Relaxed structures from a DFT study of Zr substituting for Rh at the Σ3 (112)[1-10] symmetric tilt grain boundary in CsCl-type RhAl

They can include metastable forms and reference structures, such as a clean host or a free molecule. Learned potentials proposed many of the starting structures, and made any amorphous part.

A periodic cell (Al96Rh95Zr), relaxed in r2SCAN with the first 24 atoms held:
192
Lattice="8.4246 5.159 0 -8.4246 5.159 0 0 0 29.5467" pbc="T T T"
Rh -2.107 2.631 0
Rh 2.106 2.631 0
Al -6.319 5.204 0
Al -2.106 5.204 0
Al 2.106 5.204 0
Al 6.318 5.204 0
Rh -2.106 7.79 0
Rh 2.106 7.79 0
Al 0 1.769 1.339
Al -4.212 6.928 1.339
Al 0 6.928 1.339
Al 4.212 6.928 1.339
Rh -4.213 4.329 1.374
Rh 0 4.329 1.374
Rh 4.213 4.329 1.374
Rh 0 9.488 1.374
Al 0 1.769 28.207
Rh -4.213 4.329 28.173
Rh 0 4.329 28.173
Rh 4.213 4.329 28.173
Al -4.212 6.928 28.207
Al 0 6.928 28.207
Al 4.212 6.928 28.207
Rh 0 9.488 28.173
Al -2.105 3.46 2.475
Al 2.107 3.46 2.476
Rh -6.318 6.054 2.506
Rh -2.105 6.054 2.506
Rh 2.107 6.053 2.506
Rh 6.32 6.054 2.506
Al -2.105 8.619 2.477
Al 2.106 8.619 2.476
Al 0.001 0.019 3.72
Al -4.21 5.178 3.721
Al 0.003 5.178 3.72
Al 4.215 5.177 3.72
Rh -4.211 2.591 3.767
Rh 0.001 2.592 3.769
Rh 4.214 2.592 3.769
Rh 0.002 7.751 3.769
Al -2.103 1.728 4.934
Al 2.109 1.729 4.936
Rh -6.316 4.312 4.944
Rh -2.102 4.312 4.944
Rh 2.109 4.311 4.946
Rh 6.321 4.311 4.947
Al -2.104 6.887 4.936
Al 2.109 6.887 4.934
Rh 0.004 0.863 6.164
Al -4.208 3.446 6.152
Al 0.004 3.45 6.164
Al 4.216 3.448 6.162
Rh -4.208 6.024 6.165
Rh 0.004 6.022 6.164
Rh 4.216 6.02 6.163
Al 0.004 8.609 6.164
Rh -2.1 2.582 7.371
Rh 2.112 2.585 7.376
Al -6.315 5.163 7.367
Al -2.099 5.162 7.367
Al 2.111 5.162 7.372
Al 6.325 5.162 7.372
Rh -2.101 7.743 7.377
Rh 2.111 7.741 7.37
Al 0.003 1.716 8.578
Rh -4.206 4.296 8.56
Rh 0.004 4.304 8.583
Rh 4.219 4.298 8.584
Al -4.206 6.884 8.593
Al 0.01 6.875 8.579
Al 4.219 6.87 8.575
Rh 0.009 9.463 8.583
Al -2.105 3.442 9.815
Al 2.12 3.439 9.812
Rh -6.314 6.011 9.794
Rh -2.096 6.011 9.795
Rh 2.116 6.011 9.8
Rh 6.324 6.01 9.8
Al -2.105 8.598 9.813
Al 2.121 8.601 9.816
Al -4.204 5.127 10.947
Rh -0.019 2.583 10.97
Al -0.003 5.141 11.032
Al 4.22 5.137 11.012
Rh -4.205 7.708 11.041
Rh 0.036 7.742 10.97
Rh 4.221 7.726 10.967
Al 0.019 10.3 11.033
Al 2.008 1.747 12.207
Rh 2.092 4.272 12.245
Rh 6.349 4.27 12.246
Al -1.99 6.905 12.206
Al -2.09 1.706 12.273
Rh -6.252 4.308 12.292
Rh -2.153 4.303 12.291
Al 2.108 6.866 12.274
Rh -0.007 0.829 13.384
Al -4.202 3.223 13.397
Al -0.003 3.384 13.424
Al 4.219 3.558 13.418
Rh 0.026 5.988 13.383
Rh 4.222 5.974 13.367
Al 0.022 8.543 13.424
Zr -4.202 5.999 13.655
Rh -2.09 2.524 14.777
Rh 2.112 2.492 14.766
Al 2.105 5.108 14.778
Al 6.339 5.106 14.778
Rh -2.095 7.648 14.765
Rh 2.115 7.684 14.777
Al -1.856 5.049 14.881
Al -6.547 5.052 14.883
Al -4.204 3.402 16.082
Al 0.018 3.392 16.144
Al 4.22 3.36 16.107
Rh 4.222 5.982 16.142
Al 0 8.551 16.144
Rh -0.032 0.859 16.191
Rh -4.205 5.941 16.192
Rh 0.049 6.019 16.191
Al -2.13 1.709 17.279
Al 2.108 1.709 17.277
Rh -6.307 4.276 17.325
Rh -2.102 4.275 17.324
Rh 2.119 4.262 17.292
Rh 6.321 4.261 17.291
Al -2.092 6.867 17.276
Al 2.146 6.868 17.278
Al 0.015 5.148 18.527
Al 4.219 5.145 18.509
Al -0.001 10.306 18.528
Rh -4.205 2.578 18.56
Rh 0.002 2.577 18.571
Al -4.206 5.139 18.569
Rh -4.205 7.733 18.569
Rh 0.012 7.736 18.571
Al -2.098 3.436 19.747
Al 2.115 3.44 19.733
Rh 2.115 6.013 19.744
Rh 6.321 6.013 19.744
Al -2.102 8.599 19.733
Al 2.11 8.595 19.748
Rh -6.315 6.017 19.752
Rh -2.097 6.016 19.75
Al 0.003 1.718 20.967
Rh -4.207 4.301 20.976
Rh 0.007 4.304 20.966
Rh 4.217 4.309 20.967
Al -4.207 6.882 20.967
Al 0.008 6.877 20.967
Al 4.218 6.876 20.962
Rh 0.003 9.463 20.966
Rh -2.102 2.584 22.177
Rh 2.11 2.586 22.174
Al -6.317 5.165 22.177
Al -2.099 5.165 22.177
Al 2.112 5.164 22.174
Al 6.321 5.164 22.174
Rh -2.102 7.744 22.174
Rh 2.111 7.743 22.177
Rh 0.002 0.864 23.383
Al -4.209 3.449 23.39
Al 0.004 3.45 23.385
Al 4.216 3.451 23.383
Rh -4.209 6.023 23.382
Rh 0.005 6.023 23.383
Rh 4.216 6.024 23.383
Al 0.003 8.609 23.384
Al -2.104 1.729 24.613
Al 2.108 1.729 24.611
Rh -6.316 4.313 24.602
Rh -2.103 4.313 24.602
Rh 2.109 4.313 24.602
Rh 6.321 4.312 24.601
Al -2.104 6.888 24.61
Al 2.109 6.887 24.613
Al 0.001 0.019 25.826
Rh -4.211 2.592 25.78
Rh 0.001 2.593 25.778
Rh 4.214 2.592 25.777
Al -4.21 5.178 25.826
Al 0.002 5.178 25.826
Al 4.214 5.178 25.826
Rh 0.002 7.752 25.778
Rh -6.318 6.054 27.041
Rh -2.105 6.055 27.041
Rh 2.107 6.054 27.041
Rh 6.32 6.054 27.041
Al -2.105 3.461 27.071
Al 2.107 3.461 27.071
Al -2.106 8.62 27.07
Al 2.107 8.62 27.071

A periodic cell (Al96Rh95Zr), relaxed in r2SCAN with the first 24 atoms held:
192
Lattice="8.4246 5.159 0 -8.4246 5.159 0 0 0 29.5467" pbc="T T T"
Rh -2.107 2.631 0
Rh 2.106 2.631 0
Al -6.319 5.204 0
Al -2.106 5.204 0
Al 2.106 5.204 0
Al 6.318 5.204 0
Rh -2.106 7.79 0
Rh 2.106 7.79 0
Al 0 1.769 1.339
Al -4.212 6.928 1.339
Al 0 6.928 1.339
Al 4.212 6.928 1.339
Rh -4.213 4.329 1.374
Rh 0 4.329 1.374
Rh 4.213 4.329 1.374
Rh 0 9.488 1.374
Al 0 1.769 28.207
Rh -4.213 4.329 28.173
Rh 0 4.329 28.173
Rh 4.213 4.329 28.173
Al -4.212 6.928 28.207
Al 0 6.928 28.207
Al 4.212 6.928 28.207
Rh 0 9.488 28.173
Al -2.105 3.46 2.474
Al 2.107 3.461 2.476
Rh -6.318 6.054 2.505
Rh -2.105 6.054 2.504
Rh 2.107 6.054 2.505
Rh 6.32 6.054 2.505
Al -2.106 8.62 2.476
Al 2.107 8.62 2.476
Al 0.002 0.019 3.721
Al -4.212 5.178 3.719
Al 0.003 5.178 3.719
Al 4.214 5.178 3.721
Rh -4.211 2.591 3.768
Rh 0.001 2.592 3.768
Rh 4.213 2.593 3.768
Rh 0.002 7.752 3.768
Al -2.104 1.727 4.934
Al 2.108 1.729 4.934
Rh -6.316 4.313 4.945
Rh -2.104 4.312 4.94
Rh 2.109 4.313 4.945
Rh 6.321 4.314 4.943
Al -2.104 6.889 4.932
Al 2.11 6.888 4.934
Rh 0.004 0.862 6.165
Al -4.209 3.449 6.159
Al 0.004 3.449 6.16
Al 4.216 3.451 6.163
Rh -4.211 6.023 6.16
Rh 0.006 6.023 6.16
Rh 4.215 6.021 6.166
Al 0.003 8.61 6.163
Al -2.102 5.156 7.348
Rh -2.102 2.581 7.369
Rh 2.111 2.585 7.37
Al -6.315 5.164 7.374
Al 2.111 5.164 7.374
Al 6.323 5.161 7.371
Rh -2.102 7.745 7.364
Rh 2.111 7.744 7.37
Al 0.006 1.718 8.583
Rh -4.208 4.302 8.573
Rh 0.006 4.302 8.572
Rh 4.218 4.304 8.585
Al -4.212 6.879 8.577
Al 0.011 6.879 8.577
Al 4.217 6.877 8.583
Rh 0.005 9.463 8.585
Rh -2.1 5.998 9.75
Al -2.1 3.429 9.806
Al 2.109 3.441 9.809
Rh -6.313 6.016 9.8
Rh 2.112 6.017 9.8
Rh 6.325 6.014 9.798
Al -2.1 8.609 9.81
Al 2.116 8.6 9.809
Rh -4.204 2.574 10.978
Rh 0.007 2.575 10.977
Al -4.205 5.146 11.02
Al 0.007 5.146 11.02
Al 4.225 5.155 11.035
Rh -4.212 7.736 10.97
Rh 0.013 7.736 10.971
Al 0.001 10.314 11.035
Al -2.098 6.836 12.085
Rh -2.099 4.246 12.236
Rh -6.297 4.282 12.231
Rh 2.1 4.283 12.23
Al -2.098 1.692 12.274
Al 2.131 1.706 12.29
Rh 6.326 4.272 12.276
Al 2.096 6.864 12.29
Rh 0.032 0.86 13.392
Al -4.216 3.405 13.416
Al 0.019 3.404 13.416
Al 4.134 3.469 13.401
Rh -4.132 6.03 13.365
Rh -0.064 6.029 13.365
Rh 4.197 6.019 13.393
Al 0.092 8.627 13.401
Rh -2.097 2.463 14.773
Rh 2.085 2.575 14.774
Al -2.097 4.854 14.774
Al 6.332 5.143 14.774
Al -6.234 5.165 14.773
Al 2.038 5.165 14.773
Zr -2.1 7.504 14.772
Rh 2.145 7.734 14.773
Al -4.216 3.406 16.13
Al 0.019 3.405 16.13
Al 4.135 3.47 16.145
Al 0.091 8.629 16.145
Rh 0.032 0.861 16.155
Rh -4.133 6.031 16.181
Rh -0.064 6.03 16.181
Rh 4.197 6.02 16.153
Al -2.098 1.693 17.273
Al 2.131 1.706 17.256
Rh -2.099 4.247 17.31
Rh -6.297 4.283 17.315
Rh 2.099 4.284 17.316
Rh 6.326 4.274 17.273
Al 2.096 6.865 17.256
Al -2.099 6.837 17.46
Al -4.206 5.147 18.526
Al 0.006 5.147 18.526
Al 4.225 5.156 18.511
Al 0.001 10.315 18.512
Rh -4.205 2.575 18.569
Rh 0.007 2.575 18.569
Rh -4.212 7.737 18.576
Rh 0.013 7.737 18.576
Al -2.1 3.43 19.741
Al 2.108 3.442 19.738
Rh -6.313 6.017 19.746
Rh 2.112 6.018 19.746
Rh 6.325 6.015 19.749
Al -2.1 8.609 19.737
Al 2.116 8.601 19.737
Rh -2.1 6 19.796
Al 0.006 1.719 20.964
Rh -4.208 4.303 20.974
Rh 0.006 4.303 20.974
Rh 4.218 4.305 20.962
Al -4.213 6.88 20.97
Al 0.01 6.879 20.97
Al 4.217 6.878 20.963
Rh 0.005 9.463 20.962
Rh -2.102 2.581 22.178
Rh 2.111 2.585 22.176
Al -6.315 5.165 22.172
Al -2.102 5.157 22.199
Al 2.111 5.165 22.172
Al 6.323 5.162 22.176
Rh -2.102 7.745 22.183
Rh 2.111 7.744 22.176
Rh 0.004 0.862 23.381
Al -4.209 3.449 23.387
Al 0.004 3.449 23.387
Al 4.216 3.451 23.383
Rh -4.211 6.023 23.386
Rh 0.006 6.024 23.386
Rh 4.215 6.022 23.381
Al 0.003 8.61 23.383
Al -2.104 1.727 24.612
Al 2.108 1.729 24.613
Rh -6.316 4.313 24.601
Rh -2.104 4.312 24.607
Rh 2.109 4.313 24.602
Rh 6.321 4.314 24.604
Al -2.104 6.889 24.614
Al 2.11 6.888 24.613
Al 0.002 0.019 25.826
Rh -4.211 2.592 25.778
Rh 0.001 2.592 25.778
Rh 4.213 2.593 25.778
Al -4.212 5.178 25.827
Al 0.003 5.178 25.828
Al 4.214 5.178 25.826
Rh 0.002 7.752 25.778
Rh -6.318 6.054 27.041
Rh -2.105 6.055 27.042
Rh 2.107 6.054 27.041
Rh 6.319 6.054 27.042
Al -2.105 3.46 27.073
Al 2.107 3.461 27.07
Al -2.105 8.62 27.07
Al 2.107 8.62 27.07

A periodic cell (Al96Rh95Zr), relaxed in r2SCAN with the first 24 atoms held:
192
Lattice="8.4246 5.159 0 -8.4246 5.159 0 0 0 29.5467" pbc="T T T"
Rh -2.107 2.631 0
Rh 2.106 2.631 0
Al -6.319 5.204 0
Al -2.106 5.204 0
Al 2.106 5.204 0
Al 6.318 5.204 0
Rh -2.106 7.79 0
Rh 2.106 7.79 0
Al 0 1.769 1.339
Al -4.212 6.928 1.339
Al 0 6.928 1.339
Al 4.212 6.928 1.339
Rh -4.213 4.329 1.374
Rh 0 4.329 1.374
Rh 4.213 4.329 1.374
Rh 0 9.488 1.374
Al 0 1.769 28.207
Rh -4.213 4.329 28.173
Rh 0 4.329 28.173
Rh 4.213 4.329 28.173
Al -4.212 6.928 28.207
Al 0 6.928 28.207
Al 4.212 6.928 28.207
Rh 0 9.488 28.173
Al -2.105 3.462 2.475
Al 2.107 3.461 2.474
Rh -6.318 6.055 2.504
Rh -2.105 6.056 2.503
Rh 2.107 6.055 2.504
Rh 6.32 6.055 2.504
Al -2.105 8.621 2.475
Al 2.108 8.62 2.474
Al 0.002 0.021 3.72
Al -4.21 5.179 3.719
Al 0.002 5.179 3.719
Al 4.215 5.18 3.719
Rh -4.211 2.593 3.768
Rh 0.002 2.593 3.768
Rh 4.213 2.593 3.767
Rh 0.003 7.752 3.767
Al -2.103 1.731 4.932
Al 2.109 1.73 4.935
Rh -6.315 4.315 4.941
Rh -2.103 4.315 4.941
Rh 2.109 4.314 4.941
Rh 6.322 4.315 4.941
Al -2.103 6.885 4.924
Al 2.11 6.889 4.935
Rh 0.005 0.866 6.164
Al -4.209 3.453 6.162
Al 0.005 3.453 6.162
Al 4.213 3.451 6.154
Rh -4.209 6.022 6.163
Rh 0.006 6.022 6.164
Rh 4.217 6.026 6.163
Al 0.007 8.609 6.154
Rh -2.101 7.738 7.349
Rh -2.1 2.592 7.365
Rh 2.111 2.586 7.371
Al -6.309 5.163 7.366
Al -2.1 5.163 7.371
Al 2.108 5.163 7.365
Al 6.324 5.173 7.371
Rh 2.112 7.746 7.37
Al -0.002 1.724 8.581
Rh -4.203 4.303 8.586
Rh 0.004 4.303 8.587
Rh 4.212 4.3 8.565
Al -4.196 6.881 8.588
Al -0.004 6.881 8.587
Al 4.227 6.883 8.581
Rh 0.013 9.46 8.565
Al -2.098 8.573 9.729
Al -2.099 3.437 9.805
Al 2.12 3.433 9.817
Rh -6.285 6.024 9.783
Rh -2.099 6.009 9.803
Rh 2.087 6.023 9.781
Rh 6.326 6.001 9.814
Al 2.107 8.592 9.816
Al -8.3 5.182 10.945
Al 4.101 5.185 10.945
Rh -4.222 2.587 10.992
Rh 0.025 2.585 10.992
Al -4.215 5.16 11.035
Al 0.018 5.158 11.035
Rh -4.174 7.757 11.012
Rh -0.018 7.754 11.01
Al 2.105 1.686 12.297
Al -2.099 1.906 12.255
Rh -6.306 4.259 12.264
Rh -2.097 4.304 12.255
Rh 2.109 4.257 12.264
Al -2.096 6.774 12.3
Al 2.123 6.845 12.295
Zr 6.325 4.375 12.378
Rh -0.062 0.777 13.357
Rh 4.287 5.939 13.358
Rh -4.223 5.958 13.408
Rh 0.03 5.957 13.408
Al 4.075 3.293 13.537
Al -4.211 3.378 13.451
Al 0.014 3.376 13.452
Al 0.153 8.452 13.534
Rh -2.098 2.543 14.784
Rh 2.079 2.521 14.828
Al -6.31 5.114 14.79
Al -2.096 5.123 14.792
Al 2.118 5.114 14.791
Rh -2.096 7.718 14.778
Rh 2.151 7.681 14.826
Al 6.327 5.147 15.035
Al -4.198 3.399 16.132
Al 0.002 3.399 16.132
Rh 0.021 0.832 16.167
Al 4.222 3.39 16.17
Rh -4.191 5.998 16.174
Rh -0.003 5.998 16.174
Rh 4.208 5.991 16.168
Al 0.007 8.548 16.169
Al -2.098 1.706 17.293
Al 2.122 1.699 17.288
Rh -6.305 4.267 17.31
Rh -2.098 4.259 17.302
Rh 2.109 4.267 17.311
Al -2.098 6.852 17.286
Al 2.106 6.858 17.288
Rh 6.326 4.256 17.363
Al -4.205 5.145 18.522
Al 0.006 5.145 18.522
Al -8.409 5.15 18.53
Al 4.21 5.15 18.531
Rh 0.007 2.573 18.57
Rh -4.204 7.73 18.584
Rh 0.007 7.73 18.584
Rh 4.22 7.732 18.57
Al -2.1 3.433 19.74
Al 2.111 3.437 19.741
Al 2.114 8.596 19.741
Rh -6.311 6.012 19.752
Rh -2.1 6.005 19.75
Rh 2.112 6.011 19.752
Rh 6.325 6.012 19.759
Al -2.1 8.587 19.769
Al 0.005 1.716 20.968
Rh -4.207 4.302 20.97
Rh 0.005 4.302 20.97
Rh 4.216 4.302 20.974
Al -4.207 6.872 20.973
Al 0.006 6.872 20.973
Al 4.218 6.875 20.968
Rh 0.007 9.461 20.974
Rh -2.102 2.583 22.18
Rh 2.11 2.581 22.178
Al -6.313 5.161 22.179
Al -2.102 5.159 22.179
Al 2.11 5.161 22.179
Al 6.323 5.162 22.182
Rh -2.101 7.738 22.184
Rh 2.111 7.74 22.178
Rh 0.004 0.862 23.386
Al -4.209 3.448 23.386
Al 0.003 3.448 23.386
Al 4.215 3.449 23.388
Rh -4.209 6.021 23.387
Rh 0.004 6.02 23.387
Rh 4.215 6.021 23.386
Al 0.005 8.608 23.388
Al -2.104 1.727 24.614
Al 2.108 1.727 24.613
Rh -6.315 4.311 24.604
Rh -2.103 4.312 24.605
Rh 2.108 4.311 24.604
Rh 6.321 4.311 24.606
Al -2.103 6.885 24.617
Al 2.109 6.886 24.614
Al 0.002 0.019 25.828
Rh -4.211 2.592 25.779
Rh 0.001 2.592 25.779
Rh 4.214 2.592 25.78
Al -4.21 5.177 25.828
Al 0.002 5.177 25.828
Al 4.214 5.178 25.827
Rh 0.002 7.75 25.78
Rh -6.318 6.054 27.042
Rh -2.105 6.054 27.043
Rh 2.107 6.054 27.042
Rh 6.319 6.055 27.043
Al -2.106 3.46 27.072
Al 2.107 3.46 27.072
Al -2.105 8.62 27.072
Al 2.107 8.619 27.072

A slab (Al96Rh95Zr), relaxed in r2SCAN with the first 24 atoms held:
192
Lattice="8.4246 5.159 0 -8.4246 5.159 0 0 0 41.01" pbc="T T F"
Rh -4.213 4.344 18.525
Rh 0 4.344 18.525
Rh 4.213 4.344 18.525
Rh 0 9.503 18.525
Al 0 1.785 18.557
Al -4.212 6.944 18.557
Al 0 6.944 18.557
Al 4.212 6.944 18.557
Rh -2.107 2.648 19.896
Rh 2.106 2.648 19.896
Al -6.319 5.22 19.896
Al -2.106 5.22 19.896
Al 2.106 5.22 19.896
Al 6.318 5.22 19.896
Rh -2.106 7.807 19.896
Rh 2.106 7.807 19.896
Al 0 1.784 21.236
Al -4.212 6.943 21.236
Al 0 6.943 21.236
Al 4.212 6.943 21.236
Rh -4.213 4.344 21.27
Rh 0 4.344 21.27
Rh 4.213 4.344 21.27
Rh 0 9.503 21.27
Zr -2.111 5.272 5.256
Al -4.291 3.347 6.473
Al 0.061 3.344 6.473
Al 4.215 3.384 6.467
Rh -4.157 5.922 6.538
Rh -0.068 5.921 6.537
Al -0.022 8.542 6.466
Rh -0.002 0.79 6.571
Rh 4.199 5.951 6.57
Al -2.114 1.658 7.466
Al 2.084 1.683 7.491
Al 2.114 6.841 7.492
Rh -2.113 4.229 7.633
Al -2.113 6.912 7.622
Rh -6.316 4.244 7.65
Rh 2.085 4.246 7.651
Rh 6.31 4.242 7.663
Rh -4.193 2.571 8.896
Rh -0.035 2.571 8.898
Al -4.231 5.132 8.884
Al 0.004 5.133 8.885
Al 4.206 5.148 8.853
Rh -4.232 7.706 8.893
Rh 0.004 7.706 8.894
Al -0.011 10.307 8.853
Al 2.093 3.441 10.03
Al -2.113 8.601 10.039
Al 2.105 8.599 10.03
Al -2.113 3.415 10.095
Rh -6.331 6.031 10.089
Rh -2.114 6.002 10.09
Rh 2.104 6.031 10.091
Rh 6.311 6.026 10.1
Al -0.006 1.719 11.292
Rh -4.22 4.3 11.308
Rh -0.006 4.3 11.309
Rh 4.203 4.299 11.296
Al -4.223 6.882 11.293
Al -0.002 6.882 11.292
Al 4.207 6.878 11.291
Rh -0.004 9.459 11.297
Rh -2.111 2.594 12.537
Rh 2.099 2.601 12.516
Al -6.327 5.175 12.497
Al -2.112 5.171 12.511
Al 2.104 5.175 12.497
Al 6.313 5.17 12.496
Rh -2.111 7.754 12.509
Rh 2.103 7.759 12.516
Rh -0.005 0.873 13.722
Al -4.218 3.46 13.726
Al -0.003 3.46 13.726
Al 4.208 3.46 13.718
Rh -4.218 6.034 13.719
Rh -0.003 6.033 13.719
Rh 4.208 6.032 13.722
Al -0.004 8.619 13.719
Al 2.102 1.742 14.947
Rh -6.322 4.329 14.943
Rh -2.109 4.329 14.949
Rh 2.104 4.329 14.942
Rh 6.315 4.326 14.94
Al -2.11 6.902 14.947
Al 2.103 6.902 14.947
Al -2.109 1.739 14.957
Rh -4.215 2.607 16.124
Rh -0.001 2.607 16.124
Rh 4.21 2.606 16.121
Rh -0.002 7.765 16.121
Al -0.003 0.032 16.17
Al -4.215 5.193 16.169
Al -0.001 5.193 16.17
Al 4.211 5.191 16.17
Al -2.107 3.476 17.416
Al 2.106 3.476 17.413
Rh -6.32 6.069 17.387
Rh -2.107 6.069 17.388
Rh 2.105 6.069 17.387
Rh 6.317 6.068 17.387
Al -2.107 8.635 17.412
Al 2.104 8.635 17.413
Al -2.107 3.475 22.377
Al 2.106 3.474 22.377
Rh -6.32 6.068 22.407
Rh -2.107 6.068 22.406
Rh 2.105 6.068 22.406
Rh 6.317 6.068 22.407
Al -2.107 8.633 22.377
Al 2.105 8.634 22.377
Al -0.003 0.032 23.624
Al -4.214 5.191 23.625
Al -0.003 5.191 23.625
Al 4.21 5.191 23.624
Rh -4.215 2.606 23.671
Rh -0.002 2.606 23.671
Rh 4.21 2.606 23.672
Rh -0.002 7.765 23.671
Al -2.109 1.741 24.839
Al 2.103 1.74 24.841
Rh -2.109 4.325 24.849
Al -2.109 6.9 24.842
Al 2.102 6.899 24.84
Rh -6.322 4.324 24.851
Rh 2.103 4.324 24.851
Rh 6.315 4.324 24.852
Rh -0.004 0.876 26.072
Al -4.217 3.462 26.073
Al -0.004 3.462 26.073
Al 4.209 3.461 26.075
Rh -4.216 6.035 26.072
Rh -0.005 6.035 26.072
Rh 4.208 6.035 26.072
Al -0.005 8.62 26.075
Rh -2.111 2.594 27.274
Rh 2.103 2.592 27.279
Al -6.325 5.172 27.281
Al -2.111 5.175 27.285
Al 2.101 5.171 27.281
Al 6.313 5.173 27.281
Rh -2.112 7.754 27.283
Rh 2.099 7.751 27.279
Al -0.005 1.727 28.508
Rh -4.221 4.31 28.489
Rh -0.004 4.31 28.488
Rh 4.209 4.314 28.495
Al -4.215 6.885 28.509
Al -0.009 6.885 28.509
Al 4.205 6.886 28.508
Rh -0.009 9.473 28.495
Al -2.113 3.436 29.703
Al 2.106 3.433 29.712
Rh -6.323 6.016 29.701
Rh -2.113 6.018 29.703
Rh 2.096 6.017 29.7
Rh 6.311 6.016 29.702
Al -2.113 8.598 29.728
Al 2.092 8.591 29.712
Rh -0.007 2.573 30.91
Rh -4.205 7.731 30.91
Rh -0.023 7.731 30.911
Rh 4.203 7.732 30.909
Al -4.219 5.151 30.958
Al -0.009 5.151 30.957
Al 4.213 5.151 30.973
Al 8.408 5.151 30.973
Al -2.115 1.728 32.141
Al 2.096 1.704 32.141
Rh -6.33 4.279 32.081
Rh -2.114 4.289 32.07
Rh 2.101 4.279 32.08
Al 2.1 6.863 32.141
Rh 6.31 4.248 32.16
Al -2.114 6.89 32.245
Rh -4.199 5.953 33.331
Rh -0.029 5.954 33.33
Rh -0.009 0.763 33.363
Al 4.22 3.358 33.45
Rh 4.205 5.922 33.364
Al -4.237 3.383 33.476
Al 0.01 3.383 33.477
Al -0.024 8.517 33.451
Rh 2.12 2.542 34.404
Rh -2.114 2.63 34.419
Al -2.114 5.173 34.419
Al 6.31 5.338 34.447
Rh 2.077 7.703 34.404
Al -6.318 5.13 34.492
Al 2.088 5.13 34.492
